DFT results

Compound	Space group	Theory	Energy of mixing from LiLuTe2 and LiScTe2 in the P-3m1 structure [meV/atom]
Li3LuSc2Te6	P-31m	LDA	2.648